Computed values

The (001) surface of ReCr2O6 (P42/mnm) (9.0 Å film) was studied in vdW-DF-C09, where its calculated band gap equals 0.00 eV.